At the PBE level, Y4Al4Ge3Si in Amm2 shows a density of states within about 0.4 eV of the Fermi level of 0.303 states/eV per atom.

At the PBE level, tetragonal Ru2CoSn in P4_2/mmc shows a density of states within about 0.4 eV of the Fermi level of 1.292 states/eV per atom, a spin polarisation near the Fermi level of -27.48 % and a largest spin moment on one atom of 1.994 μB.

According to revPBE, Zr4V4W3Re in C2/m has a density of states within about 0.4 eV of the Fermi level of 0.966 states/eV per atom.

According to rSCAN, Mn3PtN in P-4m2 (-3.6% biaxial strain in the (001) plane) has a density of states within about 0.4 eV of the Fermi level of 0.443 states/eV per atom and a largest spin moment on one atom of 3.208 μB.